Calculated properties

r2SCAN+rVV10//rev-vdW-DF2 run on the reaction Hf(CH3OH)(MeCp)2(NH2)* → Hf(MeCp)2(NH2)* + CH3OH* on Hf/N-terminated HfN(100) (remark: this method puts whole depositions too far uphill) finished: ΔE of reaction with adsorbates at infinite separation = -0.40 eV
r2SCAN ΔSCF on HSE06 geometries run on amorphous Al₂O₃/amorphous InGa₃Zn₂O₈ heterostructure, added O atom (bonded to 1 O at 1.47 Å, 1 Al at 1.89 Å and 1 Ga at 2.13 Å; 0.9 Å into the amorphous InGa3Zn2O8 from the interface) at interstitial O (charge 0; 0.9 Å into the amorphous InGa3Zn2O8 from the interface) in a stack (remark: atoms' shifts narrowly missed their lab check; one small model of the interface; a final state kept from drawing electrons into an empty level) finished: ΔEB(O 1s) referenced to the average line position inside the a-InGa₃Zn₂O₈ layer without the defect = 1.68 eV
HSE06 on r2SCAN geometries run on amorphous Ga-Zn-O with Ga:Zn = 1:1, O atom (bonded to 1 Ga and 2 Zn at 1.81 to 2.05 Å), defect-free, quenched sample 3 (remark: such values missed their lab check; a learned potential made the glass) finished: ¹⁷O quadrupolar coupling constant C_Q = 3.78 MHz
HSE06 run on Si dangling bond (backed by two Si and one O) with added O near the interface of SiO2 on Si0.75Ge0.25(001) strained to Si, 0.8 Å into the Si0.75Ge0.25 from interface 2 (remark: one site in one model; the passivant also bonds to other atoms) finished: net spin moment, q = 0 = 1 μ_B, shortest interatomic distance from the O atom to a bonded neighbour, Si, charge state 0 = 1.671 angstrom, intrinsic atomic orbital charge, O atom, q = 0 = -0.89 e, maximum on-site spin moment from Hirshfeld partitioning, on Si, charge state 0 = 0.36 μ_B
r2SCAN+rVV10 run on single Ir adatom on the Pt(111) surface (remark: this method missed its lab check on barriers; the program warned about an electronic state) finished: surface exchange barrier = 1.168 eV
transition-state theory on r2SCAN+rVV10 run on vitreous Y₂O₃, reaction Y-O + NH3 → Y-NH2 + H-O of one molecule with one Y-O bond, at one 2.19 Å bond picked for a low transition state, with the attacked Y bonded to 6 O, and the leaving O to 3 Y at angles of 113° and 124° to the bond (remark: not checked against measurements; a learned potential made the glass; other bonds change too; may be several orders of magnitude too high; the search is unsure in glasses with a metal; the attacked bond doesn't fully break; no tunnelling or back reaction) finished: log₁₀ k (k in s⁻¹, from the reactant complex, 25 °C) = 11.0
LAK on r2SCAN geometries run on amorphous Ga-Zn-O with Ga:Zn = 5:1, O atom (bonded to 2 Ga and 1 Zn; 3.94 Å from the defect) at interstitial H (charge +1; as a hydroxyl; nearest metals Ga at 2.5 Å, Ga at 2.5 Å, Ga at 2.8 Å, Zn at 3.1 Å and Zn at 3.3 Å) (remark: such values missed their lab check; a learned potential made the glass) finished: ¹⁷O quadrupolar coupling constant C_Q = 6.23 MHz
ωB97X-D3(BJ) run on gaseous CoH(iPr-amd)⁻, triplet, anion of: (N,N'-diisopropylacetamidinato)hydridocobalt finished: zero point energy (ZPE) = 6.761 eV
DD-r2SCAN run on 3C-SiC (space group F-43m), Be on Si's site, net spin 1 μB at charge -1 and 0 μB at charge -2 (remark: from an extrapolated curve; such barriers missed their lab check, and real ones can be far lower) finished: height of the crossing point above the initial-state minimum in the configuration coordinate diagram, hole capture at q = -2 = 0.62 eV
ωB97M-V/SMD//B3LYP-D4 run on attack of H₃PO₄ on SiF₃-OGa(OH)₂(H₂O) (a cluster representing gallium silicate) that breaks the Si–O bond in water, 3 further explicit waters, etchant at 1 mol/L, associative path (remark: this method missed its lab check; the change with temperature is unreliable; the metal has fewer neighbors than in many solids, so may react far more easily than its film; the metal may hold too few waters; forms with a further bridge, which can be much lower, were left out) finished: maximum Gibbs energy rise from the reactants or any minimum to a later transition state at 80 °C = 42.6 kJ mol⁻¹, lg(k/s⁻¹) per bond from Eyring theory at 80 °C and c(etchant) = 1 mol/L = 6.6, maximum Gibbs energy rise from the reactants or any minimum to a later transition state at 160 °C = 49.3 kJ mol⁻¹, lg(k/s⁻¹) per bond from Eyring theory at 160 °C and c(etchant) = 1 mol/L = 7.0
r2SCAN-D4/SMD//B3LYP-D4 with no outer waters run on the aqueous conversion of [Cr(NH3)(H2O)5]²⁺ (octahedral, quintet) to [Cr(NH3)(H2O)3]²⁺ (square planar, quintet), balanced by liquid water (remark: not checked against measurements) finished: standard free energy change ΔG° at 25 °C = 11.8 kJ mol⁻¹
LAK on r2SCAN geometries run on amorphous In-Ga-Zn oxide (In:Ga:Zn = 5:1:6), O atom (bonded to 2 In and 1 Zn; 2.95 Å from the defect) at an O vacancy holding two H (charge +2; as one H on metal and a hydroxyl; the missing O was bonded to 2 In and 1 Ga; nearest metals Ga at 1.8 Å, In at 2.3 Å, In at 2.4 Å, Zn at 3.4 Å and Zn at 3.7 Å) (remark: such values missed their lab check; a learned potential made the glass; the sign means little, as η is near 1) finished: ¹⁷O quadrupolar coupling constant C_Q = 4.31 MHz
r2SCAN run on C_i defect near the interface of nitrided SiO₂ on the (112̄0) face of 4H-SiC, 0.1 Å into the amorphous SiO2 from interface 2, bonded to 1 H + 1 N + 1 Si at charge +2, bonded to 1 O + 2 Si at charge -2 (remark: one site in one model; shallow levels aren't counted; the defect moves or rebonds away from this site) finished: stable charge state q for all Fermi levels in the 4H-SiC gap = 0.00 e
DD-r2SCAN + one-dimensional multiphonon theory with HSE06 coupling run on wurtzite zinc monoxide, pair made of hydrogen in an interstitial position and substitutional silicon on the zinc site (Hᵢ–Si_Zn), net spin 1 μB at charge +2 and 0 μB at charge +1 (remark: one charge is never the lowest (negative U); the pair isn't bound at some charges; near or past the s-wave limit, so it only shows fast capture; such values missed their lab check badly, and real capture can be far faster) finished: σn(T = 300 K) for direct multiphonon capture of an electron at a defect of charge +2 = 1.8e-12 cm²
PBEsol on r2SCAN geometries run on ScAl (space group Pm-3m), K migration by the vacancy mechanism, on Al's site, paired with a vacancy of Al (remark: the same calculation in r2SCAN missed its lab check; the whole cell distorts, so it may depend on the cell's size) finished: Ea for diffusion at constant cv = 2.19 eV
transition-state theory with Eckart tunneling on r2SCAN-D4//ωB97X-D3(BJ) run on oxidative addition PtCl₂(CO)₂(g) + Cl₂(g) → PtCl₄(CO)₂(g) (remark: the same calculation in ωB97M-V missed its lab check on rates; spin-contaminated; may be far slower at low pressure) finished: log10 k_HPL at 100 °C (k in cm³/molecule/s) = -38.4, log10 k_HPL at 200 °C (k in cm³/molecule/s) = -33.2, log10 k_HPL at 300 °C (k in cm³/molecule/s) = -29.7, log10 k_HPL at 400 °C (k in cm³/molecule/s) = -27.2